Computed values

Compound; Theory; Result
epitaxial Os strained to the in-plane lattice of Fe(100); r2SCAN+rVV10; lattice mismatch strain of the film against fcc (100) at the same volume per atom (positive if the film is stretched) 5.7 %
epitaxial Ta strained to the in-plane lattice of Mo(100); r2SCAN+rVV10; misfit strain εm of the film, referenced to its own bcc (100) (tensile positive) -4.6 %
pseudomorphic Pd/ML-WSe2, where ML denotes a single layer of WSe2; r2SCAN+rVV10; ε∥ vs. own fcc (111) (+ tensile, − compressive) 19.9 %
epitaxial Ru strained to the in-plane lattice of Ta(100); r2SCAN+rVV10; coherency strain relative to bcc (100) with the same volume per atom (tensile positive) 10.1 %